Hf₀.₂₅Zr₀.₇₅O₂:Ca (Pca2₁, 6.25% cation-site substitution, 3.12% of O sites vacant for charge balance), zero pressure, single Zr₂₃Hf₇Ca₂O₆₂ SQS realization, uniform (no nucleation or domain walls) switching via Pbcm with through-plane O displacement past the cations
functional: GGA-PBEsol
remark: not checked against measurements
switching barrier: 134.9 meV per formula unit
energy of the reversed state relative to the start, with the dopants left in place: 0.1 meV per formula unit
spontaneous polarization (half the charge switched along c): 63.7 μC/cm²

wurtzite-structure GaN containing 8.33 at.% strontium and 8.33 at.% hafnium relative to total cations, fully relaxed, one Ga₄₀Sr₄Hf₄N₄₈ SQS, uniform switching through the layered hexagonal (P6_3/mmc) structure
functional: GGA-PBEsol
remark: not checked against measurements
switching barrier: 355.4 meV per formula unit
energy of the reversed state relative to the start, with the dopants left in place: 18.6 meV per formula unit
spontaneous polarization (half the charge switched along c): 123.0 μC/cm²

wurtzite ZnO doped with 8.33% Ca on the cation sites, (0001) film, +1% biaxial strain, Zn₄₄Ca₄O₄₈ SQS cell, homogeneous polarization switching via the h-BN-like structure
functional: r2SCAN+rVV10
remark: not checked against measurements
switching barrier: 171.1 meV per formula unit
energy of the reversed state relative to the start, with the dopants left in place: 0.0 meV per formula unit
spontaneous polarization (half the charge switched along c): 75.9 μC/cm²

wurtzite Al0.75Sc0.25N with Si on 6.25% of the cation sites and compensating vacancies on 2.08% of the cation sites, (0001) film at +2% biaxial strain, one quasi-random Al32Sc12Si3N48 cell, lowest unconstrained path found for polarization reversal in 48 formula units
functional: r²SCAN
remark: not checked against measurements
switching barrier: 56.0 meV per formula unit

polar orthorhombic Hf₀.₅Zr₀.₅O₂ (space group Pca2_1) with 6.25% of the cations replaced by Ge and 6.25% by Ce, stress-free boundary conditions, one quasirandom Hf₁₄Zr₁₄Ge₂Ce₂O₆₄ simulation cell, whole-cell polarization switching that swaps polar and spacer layers
functional: r2SCAN+rVV10
remark: not checked against measurements; the band's highest image may be no saddle; another path to the same state is lower
switching barrier: 53.0 meV per formula unit

wurtzite-structure AlN containing 37.5 at.% magnesium and 12.5 at.% tungsten relative to total cations, zero stress, one Al₂₄Mg₁₈W₆N₄₈ SQS supercell, best unconstrained minimum-energy path found for switching 48 f.u.
functional: r2SCAN+rVV10
remark: not checked against measurements; a structure has almost no gap, so the k-mesh may be too coarse
switching barrier: 38.4 meV per formula unit

polar orthorhombic (Pca21) ZrO2 with Al on 12.5% of the cation sites and compensating vacancies on 3.12% of the O sites, with the dopants filling adjacent cation planes in turn, normal to the polar phase's b axis, stress-free, Zr28Al4O62 cell, lowest unconstrained path found for polarization reversal in 32 formula units
functional: HSE06 on r2SCAN+rVV10 geometries
remark: not checked against measurements; the polar phase is strongly distorted
switching barrier: 88.7 meV per formula unit

wurtzite AlN with 6.25% Mg on the cation sublattice compensated by V_N on 2.08% of N sites, zero stress, one Al₄₅Mg₃N₄₇ SQS supercell, best unconstrained minimum-energy path found for switching 48 f.u.
functional: r²SCAN
remark: not checked against measurements
switching barrier: 77.1 meV per formula unit

polar orthorhombic ZrO₂ (space group Pca2_1) with 3.12% of the cations replaced by Ba and 6.25% by Nb, no applied stress, one quasirandom Zr₂₉Nb₂BaO₆₄ supercell, single-domain homogeneous reversal by way of the T phase (P4_2/nmc)
functional: HSE06 on r2SCAN+rVV10 geometries
remark: not checked against measurements
switching barrier: 33.3 meV per formula unit

polar orthorhombic (Pca21) Hf0.5Zr0.5O2 with Si on 3.12% of the cation sites and Ce on 3.12% of the cation sites, stress-free, one quasi-random Hf15Zr15SiCeO64 cell, uniform polarization reversal through the tetragonal structure
functional: HSE06 on r2SCAN+rVV10 geometries
remark: not checked against measurements; the tetragonal structure is distorted
switching barrier: 27.1 meV per formula unit

polar orthorhombic ZrO₂ (space group Pca2_1) with 6.25% of the cations replaced by La and 3.12% by W, zero stress, one Zr₂₉La₂WO₆₄ SQS supercell, best unconstrained minimum-energy path found for switching 32 f.u.
functional: r2SCAN+rVV10
remark: not checked against measurements
switching barrier: 14.1 meV per formula unit

wurtzite-structure GaN containing 8.33 at.% zinc and 8.33 at.% zirconium relative to total cations, (0001) thin film, +2% epitaxial strain, one Ga₄₀Zn₄Zr₄N₄₈ SQS supercell, lowest unconstrained path found for ferroelectric switching of 48 f.u.
functional: r2SCAN+rVV10
remark: not checked against measurements
switching barrier: 94.3 meV per formula unit

polar orthorhombic (Pca21) ZrO2 with Er on 6.25% of the cation sites and compensating vacancies on 1.56% of the O sites, (001) film at -2% biaxial strain, one quasi-random Zr30Er2O63 cell, uniform polarization reversal with the polar and spacer layers swapping roles
functional: GGA-PBEsol
remark: not checked against measurements
switching barrier: 34.8 meV per formula unit
energy of the reversed state relative to the start, with the dopants left in place: 20.8 meV per formula unit
spontaneous polarization (half the charge switched along c): 53.9 μC/cm²

polar orthorhombic (Pca21) HfO2 with La on 6.25% of the cation sites and Nb on 6.25% of the cation sites, (001) film at 0% biaxial strain, one quasi-random Hf28La2Nb2O64 cell, uniform polarization reversal with oxygen crossing the cation planes, through Pbcm
functional: r2SCAN+rVV10
remark: not checked against measurements
switching barrier: 150.9 meV per formula unit
energy of the reversed state relative to the start, with the dopants left in place: 1.8 meV per formula unit
spontaneous polarization (half the charge switched along c): 68.5 μC/cm²

polar orthorhombic (Pca21) HfO2 with La on 9.38% of the cation sites and V on 9.38% of the cation sites, stress-free, one quasi-random Hf26La3V3O64 cell, uniform polarization reversal with oxygen crossing the cation planes, through Pbcm
functional: DFT-LDA
remark: not checked against measurements; the polar phase is strongly distorted
switching barrier: 115.7 meV per formula unit
energy of the reversed state relative to the start, with the dopants left in place: 19.0 meV per formula unit
spontaneous polarization (half the charge switched along c): 80.1 μC/cm²

polar orthorhombic Hf₀.₅Zr₀.₅O₂ (space group Pca2_1) with 3.12% of the cations replaced by Y and 3.12% by P, zero pressure, single Hf₁₅Zr₁₅YPO₆₄ SQS realization, uniform (no nucleation or domain walls) switching via Pbcm with through-plane O displacement past the cations
functional: GGA-PBEsol
remark: not checked against measurements
switching barrier: 156.7 meV per formula unit
energy of the reversed state relative to the start, with the dopants left in place: 4.9 meV per formula unit
spontaneous polarization (half the charge switched along c): 73.7 μC/cm²

wurtzite-structure GaN containing 8.33 at.% strontium and 8.33 at.% silicon relative to total cations, zero stress, one Ga₄₀Sr₄Si₄N₄₈ SQS supercell, best unconstrained minimum-energy path found for switching 48 f.u.
functional: r²SCAN
remark: not checked against measurements
switching barrier: 87.2 meV per formula unit

wurtzite-structure AlN containing 8.33 at.% zinc and 8.33 at.% zirconium relative to total cations, (0001) thin film, -2% epitaxial strain, one Al₄₀Zn₄Zr₄N₄₈ SQS supercell, lowest unconstrained path found for ferroelectric switching of 48 f.u.
functional: GGA-PBEsol
remark: not checked against measurements
switching barrier: 90.6 meV per formula unit

polar orthorhombic (Pca21) HfO₂ with Ti on 12.5% of the cation sites, film orientation (001), biaxial strain +2%, one Hf₂₈Ti₄O₆₄ SQS, switching path: uniform, via Pbcm, oxygen through the cation planes
functional: GGA-PBEsol
remark: not checked against measurements
switching barrier: 156.5 meV per formula unit
energy of the reversed state relative to the start, with the dopants left in place: 0.5 meV per formula unit
spontaneous polarization (half the charge switched along c): 78.4 μC/cm²

wurtzite ZnS doped with 50% Mg on the cation sites, fully relaxed, one Zn₂₄Mg₂₄S₄₈ SQS, uniform switching through the layered hexagonal (P6_3/mmc) structure
functional: r2SCAN+rVV10
remark: not checked against measurements
switching barrier: 202.6 meV per formula unit
energy of the reversed state relative to the start, with the dopants left in place: 0.1 meV per formula unit

wurtzite-structure ZnO containing 4.17 at.% sodium and 4.17 at.% boron relative to total cations, fully relaxed, one Zn₄₄Na₂B₂O₄₈ SQS, uniform switching through the layered hexagonal (P6_3/mmc) structure
functional: r2SCAN+rVV10
remark: not checked against measurements
switching barrier: 125.4 meV per formula unit
energy of the reversed state relative to the start, with the dopants left in place: -0.1 meV per formula unit
spontaneous polarization (half the charge switched along c): 87.4 μC/cm²

polar orthorhombic (Pca21) ZrO2 with Ge on 3.12% of the cation sites and Ti on 3.12% of the cation sites, stress-free, one quasi-random Zr30GeTiO64 cell, uniform polarization reversal with the polar and spacer layers swapping roles
functional: r2SCAN+rVV10
remark: not checked against measurements
switching barrier: 24.3 meV per formula unit
energy of the reversed state relative to the start, with the dopants left in place: -0.3 meV per formula unit
spontaneous polarization (half the charge switched along c): 47.6 μC/cm²

Hf₀.₂₅Zr₀.₇₅O₂:Mg (Pca2₁, 3.12% cation-site substitution, 1.56% of O sites vacant for charge balance), no applied stress, one quasirandom Zr₂₄Hf₇MgO₆₃ supercell, single-domain homogeneous reversal by way of the T phase (P4_2/nmc)
functional: DFT-LDA
remark: not checked against measurements
switching barrier: 32.1 meV per formula unit
energy of the reversed state relative to the start, with the dopants left in place: 8.7 meV per formula unit
spontaneous polarization (half the charge switched along c): 51.8 μC/cm²

anion-doped polar o-ZrO₂ with 3.12% of the anion sites occupied by N and 1.56% of the O sites vacant as charge compensation, (001) film, 0% biaxial, Zr₃₂O₆₁N₂ cell, uniform switching via Pbcm (O across cation planes)
functional: GGA-PBEsol
remark: not checked against measurements
switching barrier: 151.4 meV per formula unit
energy of the reversed state relative to the start, with the dopants left in place: 16.8 meV per formula unit
spontaneous polarization (half the charge switched along c): 66.2 μC/cm²

wurtzite-structure AlN containing 4.17 at.% gallium and 4.17 at.% lutetium relative to total cations, fully relaxed, one Al₄₄Ga₂Lu₂N₄₈ SQS, uniform switching through the layered hexagonal (P6_3/mmc) structure
functional: r2SCAN+rVV10
remark: not checked against measurements
switching barrier: 230.3 meV per formula unit
energy of the reversed state relative to the start, with the dopants left in place: 0.8 meV per formula unit
spontaneous polarization (half the charge switched along c): 132.0 μC/cm²

wurtzite GaN with Mg on 12.5% of the cation sites and Mo on 4.17% of the cation sites, stress-free, one quasi-random Ga40Mg6Mo2N48 cell, lowest unconstrained path found for polarization reversal in 48 formula units
functional: DFT-LDA
remark: not checked against measurements
switching barrier: 100.8 meV per formula unit

wurtzite-structure AlN containing 8.33 at.% calcium and 8.33 at.% titanium relative to total cations, (0001) thin film, +1% epitaxial strain, one Al₄₀Ca₄Ti₄N₄₈ SQS supercell, lowest unconstrained path found for ferroelectric switching of 48 f.u.
functional: r²SCAN
remark: not checked against measurements
switching barrier: 66.8 meV per formula unit

wurtzite-structure AlN containing 16.7 at.% zinc and 16.7 at.% hafnium relative to total cations, (0001) thin film, -2% epitaxial strain, one Al₃₂Zn₈Hf₈N₄₈ SQS supercell, lowest unconstrained path found for ferroelectric switching of 48 f.u.
functional: DFT-LDA
remark: not checked against measurements
switching barrier: 74.5 meV per formula unit

wz-ZnO with La and compensating vacancies on 4.17% and 2.08% of the cation lattice sites, respectively, zero stress, one Zn₄₅La₂O₄₈ SQS supercell, best unconstrained minimum-energy path found for switching 48 f.u.
functional: r²SCAN
remark: not checked against measurements
switching barrier: 49.1 meV per formula unit

wurtzite-structure AlN containing 8.33 at.% magnesium and 8.33 at.% titanium relative to total cations, (0001) film, +1% biaxial strain, Al₄₀Mg₄Ti₄N₄₈ SQS cell, homogeneous polarization switching via the h-BN-like structure
functional: GGA-PBEsol
remark: not checked against measurements
switching barrier: 215.1 meV per formula unit
energy of the reversed state relative to the start, with the dopants left in place: 5.3 meV per formula unit
spontaneous polarization (half the charge switched along c): 122.3 μC/cm²

wurtzite GaN with Ca on 25% of the cation sites and Sn on 25% of the cation sites, stress-free, one quasi-random Ga24Ca12Sn12N48 cell, lowest unconstrained path found for polarization reversal in 48 formula units
functional: HSE06 on r2SCAN+rVV10 geometries
remark: not checked against measurements
switching barrier: 62.8 meV per formula unit

Hf₀.₇₅Zr₀.₂₅O₂:Gd (Pca2₁, 12.5% cation-site substitution, 3.12% of O sites vacant for charge balance), zero pressure, single Hf₂₁Zr₇Gd₄O₆₂ SQS realization, uniform (no nucleation or domain walls) switching via Pbcm with through-plane O displacement past the cations
functional: DFT-LDA
remark: not checked against measurements
switching barrier: 169.2 meV per formula unit
energy of the reversed state relative to the start, with the dopants left in place: 22.8 meV per formula unit
spontaneous polarization (half the charge switched along c): 70.6 μC/cm²